When a Ni-on-Al substitution (Ni_Al) in ordered Ga0.25Al0.75P in P-43m, #215 (ordered phase of the alloy) is calculated with DFT (r2SCAN) (remark: this charge state isn't settled), the distance from the Ni atom to its nearest neighbour, P (charge +1) is 2.24 Å and the displacement of the Ni atom from the lattice site (charge +1) is 0.01 Å. We ran DFT (r2SCAN) on a Ni-on-In substitution (Ni_In) in ordered In0.25Al0.75P in P-43m, #215 (ordered phase of the alloy) and found that its distance from the Ni atom to its nearest neighbour, P (charge 0) is 2.29 Å, its displacement of the Ni atom from the lattice site (charge 0) is 0.01 Å, its distance from the Ni atom to its nearest neighbour, P (charge -1) is 2.28 Å, its displacement of the Ni atom from the lattice site (charge -1) is 0.13 Å, its distance from the Ni atom to its nearest neighbour, P (charge -2) is 2.29 Å and its displacement of the Ni atom from the lattice site (charge -2) is 0.03 Å.